HSE06@PBE gives a freestanding sheet of HfZrS4 (uniaxial strain of +2.4% parallel to the shortest primitive vector) a calculated min. direct gap of 2.171 eV.